Crystal	Symmetry	System	Functional	Remark	Result
NaBaHgAs	F-43m	-	GGA-PBEsol	-	B$_0$ 34 GPa
PtPdTe$_{10}$	P$\bar{1}$, No. 2	-	GGA-PBEsol	-	polycrystalline longitudinal elastic wave velocity v$_l$ 3.098 km/s; transverse acoustic velocity v$_T$ in polycrystalline form 1.620 km/s; Debye temperature from elastic constants 177.7 K
PdRb$_2$H$_2$	I4/mmm, No. 139	-	r²SCAN	-	V/N 23.7 Å³ per atom
Mn$_4$FeGe$_3$	P4/mmm, No. 123	-	PBEsol+DMFT	-	largest local d moment surviving at long times in the paramagnet 1.817 μ_B; largest instantaneous d-shell moment m$_{inst}$ 2.474 μ_B
Sr$_6$Si$_2$N	Fm$\bar{3}$m, No. 225	-	GGA-PBEsol	-	V/N 29.4 Å³ per atom
AuK$_2$Br$_3$Cl	Amm2, No. 38	-	HSEsol	doubtful: a missing or small moment may come from starting with too little spin, or none	N(E) within ~0.4 eV of E$_F$ 0.279 states/eV per atom
BaPb2MgO	P4/mmm	-	HSE	-	N(E) within ~0.2 eV of E$_F$ 0.356 states/eV per atom; Voigt–Reuss–Hill shear modulus 23.46 GPa; aggregate Young's modulus Y (VRH) 59.93 GPa; C$_{11}$ 82.47 GPa; C$_{12}$ 25.85 GPa; C$_{13}$ 16.43 GPa
Rb3AuC4N4	R3c	-	r²SCAN	-	ρ 3.468 g cm⁻³; avg. NN distance r$_{NN}$ 1.695 Å; lattice constant a 10.08 Å; c-axis lattice parameter 18.19 Å; average of the 8 shortest interatomic distances from the Rb site 3.181 Å
ZrScN$_2$	P4/mmm, No. 123	-1% strain applied along the [110] axis	HSE	-	V/N 11.5 Å³ per atom
K$_3$BAs$_2$	C2/c, No. 15	-	r2SCAN+D3(BJ)-ATM	-	ε$_s$ 8.3
TiGeO4	I41/a	-	LDA	-	V/N 9.2 Å³ per atom
CoPSe	P2$_1$3, No. 198	-	OFR2	-	theoretical band-gap energy 0.97 eV
CuZn$_2$	P4/nmm, No. 129	-3.6% (001) biaxial strain	TPSS	-	N(E) within ~0.2 eV of E$_F$ 0.216 states/eV per atom
H$_2$HgNCl	Pmma, No. 51	-0.5% strain applied along the [010] axis	MACE-MPA-0+D3(BJ) (machine-learned potential)	-	E(ε) − E(0) 0.030 meV per atom; uniaxial stress (+ tensile, − compressive) -0.123 GPa
Ta2GeC	P63/mmc	-	vdW-DF2	without LO-TO splitting	ω$_{max}$(Γ) 567 1/cm
GaRuSr$_2$N	P4/mmm, No. 123	-	r²SCAN	-	N(E) within ~0.2 eV of E$_F$ 0.412 states/eV per atom; intraband plasma frequency ω$_p$ (isotropic average) 4.554 eV; ω$_p$ (basal plane) 4.538 eV; ħω_p,c 4.584 eV; bulk resistivity × MFP, directional mean 15.92 10⁻¹⁶ Ω m²; product of resistivity and electron mean free path in the ab plane 16.47 10⁻¹⁶ Ω m²
Ti3ZnN2	P63/mmc	-	HSE	-	theoretical band-gap energy 0.00 eV
InGeSb$_2$	R$\bar{3}$m, No. 166	-	GGA-PBEsol	-	N(E) within ~0.2 eV of E$_F$ 0.508 states/eV per atom; average v$_F$ 9.952 10⁵ m/s; Voigt–Reuss–Hill shear modulus 22.36 GPa; aggregate Young's modulus Y (VRH) 59.87 GPa; C$_{11}$ 94.52 GPa; C$_{12}$ 37.52 GPa
Pt4AlGa3Ge4	P-43m	-	AM05	-	enthalpy of formation -0.54 eV atom⁻¹
Ti3PtS4Se2Te2	P1	on the lattice of Sn3PtS4Se2Te2	rVV10	doubtful: a control may not isolate what it is meant to, or may not be quite as described	average of the 6 shortest interatomic distances from the Ti site 2.661 Å
CdPb$_3$S$_2$Se$_2$	R3m, No. 160	under +3.6% shear between [11$\bar{2}$0] and [1$\bar{1}$00]	GGA-PBEsol	without LO-TO splitting	ω$_{max}$(Γ) 231 1/cm
ordered Ga$_{0.4}$Al$_{0.6}$As	I$\bar{4}$m2, No. 119	-	HISS	-	V/N 22.6 Å³ per atom
ordered SnS0.5Se0.5Te	P3m1, No. 156	-	r2SCAN-L	-	N(E) within ~0.2 eV of E$_F$ 0.190 states/eV per atom
SrGaB2S6	R-3	-	GGA-PBEsol	-	V/N 21.0 Å³ per atom